First-principles data

amorphous InGaZnO4 of low density (5.53 g/cm³), O atom (bonded to 2 Ga and 1 Zn; 3.46 Å from the defect) at interstitial H (charge +1; as a hydroxyl; nearest metals Zn at 2.4 Å, Ga at 2.6 Å, Ga at 2.6 Å, In at 3.1 Å and Zn at 3.2 Å); r²SCAN (remark: not checked against measurements; a learned potential made the glass; without the cell's charged background, about 0.2 eV higher per unit of positive charge; with the core hole its sign may differ); initial-state O 1s core-level binding energy shift relative to the O average in the defect-free film: -0.33 eV; initial-state O 1s core-level binding energy shift relative to the same atom in the defect-free structure: 0.16 eV